Computed values

When MgRh2Zn (Fm-3m) is calculated with r²SCAN, the nearest neighbours (Mg–Rh) is 2.63 Å and the nearest neighbours (Rh–Zn) is 2.63 Å. We ran r²SCAN on intermetallic Ca3Mg2Ag3 (P6_3/mcm) and found that its nearest neighbours (Ca–Ag) is 2.91 Å and its nearest neighbours (Mg–Mg) is 3.01 Å.